At the rev-vdW-DF2 level, the reaction Al(CH3CH(CH3)O)(N(CH3)2)* → Al(N(CH3)2)* + CH3CH(CH3)O* on Al-terminated γ-TiAl(110) (remark: this method puts whole depositions too far uphill) shows a reaction energy (each species adsorbed separately) of 0.53 eV.
According to transition-state theory on optB88-vdW//r2SCAN+rVV10, MoCl5 adsorbed on a full inhibitor layer of pivalic acid (bound by tBuCOOH → C5H9O2* + ½ H2; 3.9 per nm²), less one molecule per cell, on bare TiN(100) (1.78 nm² cell) (remark: not checked against measurements; each molecule is taken to wait as the bound ion; the adsorbed precursor is ionized, so this holds only at about one per cell; with estimated vibrations) has a Arrhenius activation energy of molecular desorption (400 °C) of 1.40 eV, a log10 of the rate constant of molecular desorption in s⁻¹ (250 °C) of 3.3, a log10 of the rate constant of molecular desorption in s⁻¹ (400 °C) of 6.4 and a log10 of the rate constant of molecular desorption in s⁻¹ (550 °C) of 8.3.
According to rev-vdW-DF2//r2SCAN+rVV10, the reaction AsH3 → AsH2* + H* (opening one of the surface's Si-Si bonds) on Cl-passivated Si(100)-2×1 with each dimer atom bonded to one Cl (1.18 nm² cell) (remark: r2SCAN+rVV10 missed its lab check on barriers) has an activation barrier (from the adsorbed state) of 1.93 eV and a transition-state energy (relative to the separated reactants) of 1.79 eV.
According to harmonic transition-state theory on r2SCAN+rVV10//rev-vdW-DF2, SiClF₂* → SiClF* + F* on the Mo/Si-terminated (110) surface of tetragonal MoSi₂ (remark: the same calculation in rev-vdW-DF2 missed its lab check on barriers) has a log10 of the forward rate constant in s⁻¹ (200 °C) of 3.3, a log10 of the forward rate constant in s⁻¹ (300 °C) of 5.0, a log10 of the forward rate constant in s⁻¹ (400 °C) of 6.1 and a log10 of the backward rate constant in s⁻¹ (300 °C, per site at unit coverages) of 11.6.
According to PBE0-D3(BJ)//ωB97X-D3(BJ), the gas-phase reaction MoO2Br2 + cyclo[NHSiH2NHSiH2] → MoO2(cyclo[NSiH2NHSiH2])Br + HBr (second reactant: a molecular model of a silazane ring of two Si; surface modeled: silicon nitride) (remark: not checked against measurements; a structure keeps a stray imaginary mode) has a reaction enthalpy at 298 K of 16.3 kJ/mol.
At the ωB97M-V//ωB97X-D3(BJ) level, gaseous HfF2(NMe2) (name: (dimethylamido)difluorohafnium) (remark: not checked against measurements) shows a vertical ionization energy of 7.04 eV, an adiabatic ionization energy of 6.81 eV, a vertical electron affinity of 0.69 eV, an adiabatic electron affinity of 0.73 eV and an anion vertical detachment energy of 0.79 eV.
According to HSE06 on r2SCAN geometries, a Ga atom (bonded to 4 O at 1.83 to 1.86 Å) in a-Ga₂O₃ (defect-free, quenched sample 3) (remark: such values missed their lab check; a learned potential made the glass) has a quadrupole coupling C_Q of ⁷¹Ga of 28.5 MHz.
At the rev-vdW-DF2 with spin-orbit coupling level, a 4-layer stack of InSe in AbbA BccB AbbA BccB stacking (sites lettered from the bottom, anions in capitals) (remark: not checked against measurements) shows a valence band maximum relative to the vacuum above (at 0.15 of the way from Γ to K) of -5.607 eV, a share of the valence band maximum on layer 1 from the bottom of 15 %, a share of the valence band maximum on layer 2 from the bottom of 34 %, a share of the valence band maximum on layer 3 from the bottom of 35 %, a share of the valence band maximum on layer 4 from the bottom of 16 % and a conduction band minimum relative to the vacuum above (at Γ) of -5.027 eV.